Crystal, Case, Functional, Remark, Result
the reaction CH3* → CH2* + H* on Ir(100), -, RPBE//rev-vdW-DF2, -, energy barrier for the surface reaction from the adsorbed initial state 0.15 eV
reaction Ru(CH2CHCHCH2)(PhEt)* → Ru(CH2CHCHCH)(PhEt)* + H* on Ru(10-15) precovered with 5.9 NH per nm², "1.69 nm² cell, PhEt: ethylbenzene", r2SCAN+rVV10//rev-vdW-DF2, "the same calculation in rev-vdW-DF2 missed its lab check on clean surfaces' barriers; the layer rearranges into a higher form than its reference, and a lower one may exist; the search may have missed a lower arrangement of the layer", energy barrier for the surface reaction from the adsorbed initial state 0.74 eV; saddle-point energy with respect to the gaseous reactant -2.48 eV
HCHO* → HCO* + H* on Mo(110) precovered with 6.2 I/nm², 1.12 nm² of surface per periodic cell, optB88-vdW//rev-vdW-DF2, the same calculation in rev-vdW-DF2 missed its lab check on clean surfaces' barriers, "energy barrier for the surface reaction from the adsorbed initial state 0.46 eV; reverse barrier referenced to the products adsorbed separately 0.95 eV; TS energy shift, covered minus clean surface, gas-referenced 0.95 eV"
reaction Ru(C6H6)(chd)* → Ru(C6H6)* + chd* on Al/Ru-terminated RuAl(110), "chd: 1,3-cyclohexadiene", optB88-vdW//rev-vdW-DF2, "the same calculation in rev-vdW-DF2 missed its lab check; the path may rise further; only an estimate, as no saddle converged", energy barrier for the surface reaction from the adsorbed initial state 1.49 eV; saddle-point energy with respect to the gaseous reactant 0.40 eV
Rh(100): BHOC(CF3)(CHC(CF3)(O))* -> BOC(CF3)(CHC(CF3)(O))* + H*, -, RPBE//rev-vdW-DF2, -, energy barrier for the surface reaction from the adsorbed initial state 0.30 eV
the reaction SiCl4* → SiCl3* + Cl* on Si-terminated Mo3Si(110) precovered with 3.0 CO per nm², 1.35 nm² cell, rev-vdW-DF2, this method missed its lab check on clean surfaces' barriers; DFT didn't follow the whole path, energy barrier for the surface reaction from the adsorbed initial state 0.34 eV
"loss of one H atom from adsorbed CH3CH(CH3)NH2 to the surface, forming CH3CH(CH2)NH2* and H*, on Al-terminated NiAl(100)", -, rev-vdW-DF2, this method missed its lab check, energy barrier for the surface reaction from the adsorbed initial state 1.00 eV; saddle-point energy with respect to the gaseous reactant -0.51 eV
"SiH3CH3* dissociation to CH3* and SiH3* on Si-precovered, Si-terminated CoSi2(111) (16.1 added atoms/nm²)", 1.12 nm² of surface per periodic cell, rev-vdW-DF2, this method missed its lab check on clean surfaces' barriers, "energy barrier for the surface reaction from the adsorbed initial state 1.50 eV; reverse barrier referenced to the products adsorbed separately 2.50 eV; saddle-point energy with respect to the gaseous reactant 1.25 eV; TS energy shift, covered minus clean surface, gas-referenced -0.18 eV"
C2H5(ads) → C2H4(ads) + H(ads) on HfN(100) with mixed Hf/N termination, -, r2SCAN+rVV10//rev-vdW-DF2, the same calculation in rev-vdW-DF2 missed its lab check, energy barrier for the surface reaction from the adsorbed initial state 1.23 eV
reaction Sc(Me-amd)Cp2* → Sc(CH3NC(CH3)NCH2)Cp2* + H* on Al/Sc-terminated Al3Sc(111) precovered with 10.3 Sc per nm², "2.03 nm² cell, Me-amd: N,N'-dimethylacetamidinate", rev-vdW-DF2, "this method missed its lab check on clean surfaces' barriers; the program warned about an electronic state; an adsorbate's ring lies on the surface, and has nearly left its metal; an adsorbed state may be short-lived; it may split as it lands; further bonds break past the saddle", energy barrier for the surface reaction from the adsorbed initial state 0.16 eV
reaction SiH3Cl* → SiH2Cl* + H* on Ru/Si-terminated CsCl-type RuSi(110) precovered with 14.4 Si per nm², 0.97 nm² of surface per periodic cell, optB88-vdW//rev-vdW-DF2, the same calculation in rev-vdW-DF2 missed its lab check on clean surfaces' barriers, energy barrier for the surface reaction from the adsorbed initial state 0.80 eV; saddle-point energy with respect to the gaseous reactant 0.41 eV
SiH2I2(ads) → SiHI2(ads) + H(ads) over EtCp-precovered (1.9 per nm²) Ni/Si-terminated NiSi(111), 1.54 nm² of surface per periodic cell, RPBE//rev-vdW-DF2, "the saddle has no imaginary mode on a rigid slab; the reactant is unbound in this method, so this means little; the top lies below the separated reactants or products", energy barrier for the surface reaction from the adsorbed initial state -0.02 eV
reaction Al(N(CH3)2)I2* → AlI2* + N(CH3)2* on Al/Cu-terminated θ-CuAl2(101), -, r2SCAN+rVV10//rev-vdW-DF2, the same calculation in rev-vdW-DF2 missed its lab check, energy barrier for the surface reaction from the adsorbed initial state 0.64 eV; saddle-point energy with respect to the gaseous reactant -1.93 eV
reaction Al(N(CH3)2)2(CH3)* → Al(N(CH3)2)(CH3)* + N(CH3)2* on Al-terminated D023-ZrAl3(110), -, RPBE//rev-vdW-DF2, -, energy barrier for the surface reaction from the adsorbed initial state 0.55 eV; saddle-point energy with respect to the gaseous reactant -0.76 eV
carbon-depositing step CH3C* → CH3* + C* on aluminum-terminated Ni2Al3(10-11), -, optB88-vdW//rev-vdW-DF2, the same calculation in rev-vdW-DF2 missed its lab check, energy barrier for the surface reaction from the adsorbed initial state 1.67 eV
reaction AlH3(N(CH3)3)* → AlH3* + N(CH3)3* on Al/Rh-terminated RhAl(110) precovered with 15.8 Rh per nm², 1.01 nm² of surface per periodic cell, optB88-vdW//rev-vdW-DF2, "the same calculation in rev-vdW-DF2 missed its lab check on clean surfaces' barriers; an adsorbed state may be short-lived; it may split as it lands; only an estimate, as no saddle converged", energy barrier for the surface reaction from the adsorbed initial state 1.75 eV
reaction Al(N(CH3)2)2(CH3)* → Al(N(CH3)2)(CH3)* + N(CH3)2* on Al-terminated Al3Ti(110) precovered with 8.6 C per nm², 1.4 nm² of surface per periodic cell, RPBE//rev-vdW-DF2, the surface itself rearranges; the layer rearranges into a lower form than its reference; the layer has a lower arrangement that the search missed; counts from the reactant's rearranged layer; may include a further rebuilding of the surface, energy barrier for the surface reaction from the adsorbed initial state 0.37 eV; reverse barrier referenced to the products adsorbed separately 0.95 eV
transformation of surface-bound Ta(CH3O)2(NH2) into surface-bound Ta(CH3OH)(CH3O)(NH) on the nitrogen-terminated (10-11) face of epsilon-TaN, -, optB88-vdW//rev-vdW-DF2, the same calculation in rev-vdW-DF2 missed its lab check, energy barrier for the surface reaction from the adsorbed initial state 1.41 eV
surface reaction CH3NH* → CH3* + NH* on tetragonal MoSi2(110) (Mo/Si termination), -, rev-vdW-DF2, this method missed its lab check, energy barrier for the surface reaction from the adsorbed initial state 1.56 eV
elementary step Al(C2H5)3* → Al(C2H5)2* + C2H5* on IrAl(110) (Al/Ir termination) precovered with 2.9 PF3 per nm², 1.02 nm² of surface per periodic cell, rev-vdW-DF2, "this method missed its lab check on clean surfaces' barriers; a bond is so stretched that an adsorbate may be little more than its pieces; an adsorbed state may be short-lived; it may split as it lands; the barrier may be far too high, as the path may not begin at the reactant's lowest pose; the saddle has no imaginary mode on a rigid slab", energy barrier for the surface reaction from the adsorbed initial state 0.45 eV